Computed values

An In atom (bonded to 6 O; 3.58 Å from the defect) at an O vacancy (charge 0; the missing O was bonded to 1 In and 2 Ga; nearest metals In at 1.6 Å, Ga at 1.8 Å, Ga at 2.1 Å, In at 2.9 Å and In at 3.6 Å) in amorphous In-Ga-Zn-O (In:Ga:Zn = 2:3:1) was studied in LAK on r2SCAN geometries (remark: such values missed their lab check, which had only other elements; a learned potential made the glass; the sign means little, as η is near 1), where its ¹¹⁵In nuclear quadrupole coupling constant (C_Q) equals 66 MHz.
An unsupported (0001) film with a thickness of 2.9 nm, made of rhenium (space group P6₃/mmc, No. 194) (13 atomic layers thick, [112̄0] transport direction, T = 300 K) was studied in r2SCAN (remark: not checked against measurements; a lower magnetic state may have been missed), where its G_ball/W (ΔE_F = -0.2 eV) equals 45.6 G₀/nm, its G_ball/W (ΔE_F = -0.1 eV) equals 42.3 G₀/nm, its G_ball/W (ΔE_F = +0.1 eV) equals 38.6 G₀/nm and its G_ball/W (ΔE_F = +0.2 eV) equals 37.8 G₀/nm.
The lutetium–fluorine complex (Lu_Hf–Fᵢ) in monoclinic hafnium oxide (space group P2₁/c, No. 14) (charge state -2) was studied in r2SCAN (remark: such values missed their lab check), where its O 1s E_B(defective) − E_B(pristine) in the initial-state picture for an atom 1.9 Å from the defect centre equals -1.08 eV, its O 1s E_B(defective) − E_B(pristine) in the initial-state picture for an atom 2.0 Å from the defect centre equals -0.87 eV, its O 1s E_B(defective) − E_B(pristine) in the initial-state picture for an atom 2.5 Å from the defect centre equals -0.55 eV, its O 1s E_B(defective) − E_B(pristine) in the initial-state picture for an atom 2.7 Å from the defect centre equals -0.62 eV, its average initial-state O 1s core-level shift (CLS, binding-energy scale) from pristine bulk for 2 atoms in the shell 3.0 Å from the defect center, lower in value of the shell's 2 environments equals -0.59 eV and its initial-state O 1s core-level shift (CLS, binding-energy scale) from pristine bulk for one atom in the shell 3.0 Å from the defect center, higher in value of the shell's 2 site classes equals -0.30 eV.
An O atom (bonded to 2 In and 1 Ga; 2.81 Å from the defect) at interstitial H (charge -1; as H on metal; nearest metals In at 1.9 Å, In at 2.0 Å, Ga at 2.7 Å, In at 3.2 Å and In at 3.2 Å) in amorphous oxide of In and Ga in the atomic ratio 3:1 was studied in HSE06 on r2SCAN geometries (remark: such values missed their lab check; a learned potential made the glass; usually not the lowest form at this charge; includes a lasting rearrangement of the glass), where its ¹⁷O quadrupolar coupling constant C_Q equals 6.09 MHz.
Within r2SCAN+rVV10, the band of the C-H stretch of CH3 bonded to C (the higher in wavenumber of 2 such; one mode per cell) at the reacting site after the step Pt(MeCp)Me3 → Pt(MeCp)Me2* + Me* on clean (111) surface of iridium (1.0 nm² surface cell) (remark: other bonds also changed, which the equation doesn't show; the product may have lower forms) is found to have a d_avg of the bonds involved in the stretching mode of 1.093 angstrom and an interatomic force constant along the bond axis, from the Cartesian Hessian of 29.9 eV/Å².
The carbon–copper complex (C_O–Cuᵢ) in α-quartz silica (space group P3₂21, No. 154) (net spin moment: 0 μB for charge +3, 1 μB for charge +2, metastable defect configuration for charge +2) was studied in DD-r2SCAN (remark: the same atoms are lower as another defect; the pair isn't bound at some charges; an unsure charge correction), where its (3+/2+) charge transition level above the VBM equals 2.72 eV and its (3+/2+) charge transition level below the CBM equals 7.86 eV.
Within LAK on r2SCAN geometries, an O atom (bonded to 1 Ga and 3 Zn; 2.94 Å from the defect) at interstitial H (charge -1; as a hydroxyl; nearest metals Ga at 2.5 Å, Ga at 2.6 Å, Zn at 2.6 Å, Zn at 2.9 Å and Zn at 3.4 Å) in amorphous oxide of Ga and Zn in the atomic ratio 1:1 (remark: such values missed their lab check; a learned potential made the glass; metals trap two of the electrons; includes a lasting rearrangement of the glass) is found to have a ¹⁷O quadrupolar coupling constant C_Q of 2.83 MHz.
the reaction RuO(EtCp)* → RuO* + (EtCp)* on Ru(10-11) was studied in RPBE//rev-vdW-DF2 (remark: DFT didn't follow the whole path), where its intrinsic activation energy of the surface step, from the adsorbed reactant equals 1.85 eV.
Within r2SCAN+rVV10//rev-vdW-DF2, CO on the mixed silicon/titanium-terminated Ti₅Si₃ (0001) surface (remark: the same calculation in rev-vdW-DF2 missed its lab check; run without spin, with rev-vdW-DF2's change with spin added; the program warned about an electronic state) is found to have a surface binding energy of the adsorbate, E_b (negative if bound) of -2.76 eV and an E_form (ref. CH₄(g), H₂O(g), H₂(g)) of 0.31 eV.
Within RPBE at r2SCAN's lattice, silicon-site magnesium in 4H-silicon carbide (4H polytype, charge state 0, C_3v symmetry) is found to have a mean bond length d_Mg–C from the defect Mg to its 4 nearest C atoms (96-atom host supercell, 1×1×1 k-mesh) of 2.099 angstrom.
Within rev-vdW-DF2, the dissociation of adsorbed H₂ into 2 H adatoms on Mo(321) with CH₂CHCH₂ preadsorbed at 2.7 nm⁻² (supercell area of 1.11 nm²) (remark: not checked against measurements) is found to have a ΔE_rxn (species adsorbed separately) of -1.24 eV.
Within r2SCAN, a Zn atom (bonded to 4 O; 3.55 Å from the defect) at an O vacancy with one H 2.6 Å away (charge -1; as H on metal; the missing O was bonded to 2 In and 2 Zn; the metals nearest to the vacant site are In at 1.6 Å, In at 2.0 Å, Zn at 2.2 Å, Zn at 2.3 Å and Ga at 3.4 Å) in a-InGaZnO₄ (low density, 5.24 g/cc) (remark: not checked against measurements; a learned potential made the glass; metals trap two of the electrons, and in HSE06 such forms are almost never as stable as charge +1; without the cell's charged background, about 0.2 eV higher per unit of positive charge; with the core hole its sign may differ) is found to have an initial-state Zn 1s binding energy relative to the average for zinc in the defect-free film of 0.53 eV and a change in the atom's initial-state Zn 1s binding energy on introducing the defect of 0.10 eV.
Within HSE06 on r2SCAN+rVV10 geometries, La-doped antipolar Pbca HfO₂ (La on 12.5% of cation sites, compensating vacancies on 3.12% of O sites) with the dopants filling adjacent cation planes normal to the polar-phase c axis one after another (no applied stress or strain, modeled with a Hf₂₈La₄O₆₂ cell) (remark: not checked against measurements; the polar phase is strongly distorted) is found to have a highest occupied energy level vs. that of the polar Pca2_1 polymorph, aligned on the anions of -0.04 eV and a ΔE_CBM vs polar Pca21 phase (anion alignment) of 0.19 eV.
The open step along [11-2] on the (111) surface of Ni (space group Fm-3m) (unreconstructed, one layer high, from the vicinal (465) surface with terraces 12.2 Å wide) was studied in PBEsol, where its drop in ledge energy per repeat length on geometry optimization equals 99 meV, its broken-bond count per step-edge repeat length (terrace contribution subtracted, neighbour cut-off 2.94 Å) equals 4, its periodicity L along the step direction equals 4.24 angstrom and its step height equals 2.00 angstrom.
Within r2SCAN, an O atom (bonded to 2 In, 1 Ga and 1 Zn; 2.72 Å from the defect) at interstitial H (charge -1; as H on metal; nearest metals In at 1.9 Å, In at 2.1 Å, Ga at 2.8 Å, In at 3.0 Å and Ga at 3.0 Å) in amorphous In-Ga-Zn-O (In:Ga:Zn = 1:4:1) (remark: not checked against measurements; a learned potential made the glass; usually not the lowest form at this charge; without the cell's charged background, about 0.2 eV higher per unit of positive charge; with the core hole its sign may differ) is found to have an initial-state O 1s binding energy relative to the average for oxygen in the defect-free film of 0.56 eV and a change in the atom's initial-state O 1s binding energy on introducing the defect of 0.26 eV.
Within CCSD(T)//ωB97X-D3(BJ), the gas-phase dissociative ionization e⁻ + VCl3(SMe) → VCl2(SMe)⁺ (rearranged) + Cl + 2 e⁻ (remark: not checked against measurements; some of this molecule's thresholds have a large triples correction) is found to have a 0 K thermochemical threshold energy of 11.85 eV.
Within HSE06, a regular bond between Si and O near the interface of amorphous SiO₂ on β-phase Ga₂O₃(2̄01) (1.7 Å into the amorphous SiO2 from interface 1, total charge 0, reaction: Si-O + H2O → Si-OH + H-O) (remark: one path at one site in one model; the bonds that change differ from those named; not checked against measurements) is found to have an E_TS − E_IS of 0.07 eV, an E_TS − E_FS of 1.11 eV and a reaction energy (negative = exothermic) of -1.04 eV.
Within ωB97M-V without VV10//ωB97X-D3(BJ), gaseous CuF(hfac) (name: fluoro(hexafluoroacetylacetonato)copper) (remark: not checked against measurements) is found to have an average static electronic dipole polarizability of 14.5 Å³.
An In atom (bonded to 6 O; 2.61 Å from the defect) at interstitial H (charge -1; as a hydroxyl; nearest metals Ga at 2.3 Å, In at 2.6 Å, In at 2.8 Å, In at 2.8 Å and Ga at 3.0 Å) in amorphous In-Ga-Zn-O (In:Ga:Zn = 3:1:2) was studied in LAK on r2SCAN geometries (remark: such values missed their lab check, which had only other elements; a learned potential made the glass; it may ionize in a larger cell; metals trap two of the electrons, and in HSE06 such forms are almost never as stable as charge +1), where its ¹¹⁵In nuclear quadrupole coupling constant (C_Q) equals 153 MHz.
Within PBEsol, the band of the antisymmetric Hf-N stretch of NH2 bonded to Hf (2 modes per cell) at the reacting site after the step N-HfCl(NH2)2* + NH3 → N-Hf(NH2)3* + HCl (earlier: HfCl4 binds at N-H and loses Cl as HCl, then NH3 replaces the grafted group's Cl with NH2, releasing HCl (twice)) on NH₂/NH-terminated β-Si₃N₄(0001) (6.0 NH₂ nm⁻², 6.0 NH nm⁻²) (1.5 nm² surface cell) (remark: not checked against measurements; the product may have lower forms; less sure, as it couples to atoms that were held; rough, from few k-points) is found to have a sum of the two in-plane components of the infrared intensity per cell of 37 km/mol.
titanium dioxide (space group I4₁/amd, No. 141) (anatase-type lattice, resolved shear along [100] on the (010) plane, with the other five stress components relaxed) was studied in RPBE, where its τ_true(γ = 1.4%) equals 0.83 GPa, its τ_true(γ = 3.5%) equals 2.07 GPa, its τ_true(γ = 7%) equals 4.14 GPa, its τ_true(γ = 10.5%) equals 6.22 GPa and its τ_true(γ = 14%) equals 8.29 GPa.
The vacancy–hydrogen complex (V_S–Hᵢ) in zinc-blende ZnS (space group F4̄3m, No. 216) (charge -1, C2v symmetry, local vibrational mode: the 2nd highest of 3, a bend or wag of H across its bonds to Zn and Zn) was studied in HSE06 at r2SCAN's lattice (remark: the cell may be too small), where its ω_harm (64-site cell, 1 k-point) equals 642 cm^-1.
nickel monoaluminide (space group Pm3̄m, No. 221) (fully relaxed (110)[11̄0] shear deformation) was studied in r2SCAN, where its Ni–Ni distance for the most elongated Ni–Ni neighbor pair under 38.5% shear strain equals 3.618 angstrom, its Ni–Ni distance for the most elongated Ni–Ni neighbor pair under 42% shear strain equals 3.689 angstrom and its Ni–Ni distance for the most elongated Ni–Ni neighbor pair under 45.5% shear strain equals 3.758 angstrom.
Within r2SCAN, Pd on Ti's site in Ti2AlN (space group P63/mmc) is found to have a Bader charge on Pd of -1.68 e, a Pd site moment, m(Pd) of 0 Bohr magnetons, a relaxation volume ΔV_rel of 3.1 Å³, a minimum Pd-Al distance of 2.45 angstrom, a minimum Pd-N distance of 2.58 angstrom and a minimum Pd-Ti distance of 3.02 angstrom.